First-principles data

SiO2(101) (α-cristobalite, single SiOH: 4.9 nm⁻²), surface O atom (bonded to Si, and to Hf of the adsorbate; 0.3 Å below the adsorbate-free surface's top heavy atom) beside the adsorbed product of the step O-HfI3* + H2S → O-HfI2(SH)* + HI (earlier: HfI4 binds at O-H and loses I as HI), 0.61 nm⁻² coverage by PBEsol ΔSCF on r2SCAN+rVV10 geometries (remark: its lab check passed, but had no case like this; the product may have lower forms) → O 1s core ionization energy (relative to the vacuum level of the surface with no adsorbate, calibrated using one experimental peak) 537.12 eV, O 1s relative binding energy (substrate line set to zero) -0.82 eV